First-principles data

| Compound | Space group | Method | Remark | Energy of mixing from CsRb2Au3Sb2 and CsRb2Au3As2 in the R-3m structure [meV/atom] |
|---|---|---|---|---|
| Cs₂Rb₄Au₆SbAs₃ | Pm | DFT (LDA) | doubtful: it includes the strain energy of another functional's geometry | 4.477 |
| CsRb₂Au₃SbAs | Cm | AM05 | - | 1.308 |